Calculated properties

1. Ta4Mo intermetallic, film with its surfaces parallel to the (001) planes, approximately 8 Å thick, {100} in cubic notation, with niobium replacing the outermost tantalum: LDA (VWN) N(E) within ~0.2 eV of E_F 1.179 states/eV per atom
2. Ti2MoNi intermetallic (space group P4/mmm), (110) slab, 6.6 Å thick layer: PBEsol surface energy γ 2.39 J/m²
3. GeSi5Sn6 (space group Pm), Sb substituting for Si (site 3 of 5), 1/10 substitution: optB88-vdW N(E) within ~0.4 eV of E_F 0.169 states/eV per atom
4. ScPd7Ga2 intermetallic (space group I4/mmm), Li substituting for Pd (4-fold site), 14.3% Li doping: HSEsol N(E) within ~0.4 eV of E_F 0.266 states/eV per atom
5. indium telluride In3Te4 (space group R-3m), Au substituting for In (site 2 of 2), 1/12 substitution: GAM (remark: doubtful) N(E) within ~0.4 eV of E_F 0.324 states/eV per atom
6. Cd4STe3 (space group Pmm2), Sb substituting for Cd (next to 4 Te), 1 in 16: rev-vdW-DF2 (remark: doubtful: it includes the strain energy of another functional's geometry) energy of substitution 2.15 eV
7. Ga4Ge4S3Te (space group Pm): HSE06+D3(BJ) (remark: doubtful: it includes the strain energy of another functional's geometry) mixing enthalpy with respect to R-3m GaGeTe and R-3m GaGeS 10.30 meV per atom
8. Al3Ga3P5Sb (space group Cm), neutral interstitial Al, 36-atom supercell: HSE06 calculated widest band gap in the vicinity of the Fermi level 1.317 eV, calculated E_gap (HOMO-LUMO) 0.000 eV
9. tungsten aluminum oxide WAlO4 (space group C2/m), (110) slab, 14.5 Å thick layer: LDA ionization energy 5.70 eV
10. SeTe3Zr2 (space group P-3m1): rVV10 B_0 29 GPa
11. silver tin titanium sulfide Ag2SnTiS4 (space group Pmn21): HSE06 volume per atom 24.4 Å³ per atom
12. OsOF3 (space group Cmcm), sheet, 2 layers: r2SCAN+D3(BJ) cleaving energy 0.48 J/m²